compound; space group; system; functional; remark; surface energy [J/m²]
orthorhombic CoNiF4(010) surface; Cmmm, No. 65; 13.3 Å film; r2SCAN+rVV10; doubtful: it includes the strain energy of another functional's geometry; 0.17